Simulation summary

r2SCAN run on amorphous indium gallium zinc oxide with an atomic ratio of In:Ga:Zn = 5:1:3, O atom (bonded to 4 In; 3.06 Å from the defect) at an O vacancy holding two H (charge 0; as two H on metals; the missing O was bonded to 3 In and 1 Ga; nearest metals Ga at 1.9 Å, In at 2.3 Å, In at 2.3 Å, In at 2.4 Å and In at 3.5 Å) (remark: not checked against measurements; a learned potential made the glass; with the core hole its sign may differ) finished: O 1s binding energy shift in the initial-state approximation, relative to the O mean in the pristine film = 0.40 eV, initial-state chemical shift of the O 1s XPS binding energy from the same atom's defect-free value = 0.16 eV
PBEsol run on Ni2Al3 (space group P-3m1), off-center H on the Al site, aluminum site, Wyckoff 1a (remark: not checked against measurements) finished: formation energy above that of the most favorable H site, at the Ni-rich extreme where the formation energy of a native defect falls to zero = 1.88 eV, formation energy above that of the most favorable H site, at the Al-rich extreme where the formation energy of a native defect falls to zero = 2.49 eV, E_f − E_f,min for H sites at mid-range chemical potentials = 2.19 eV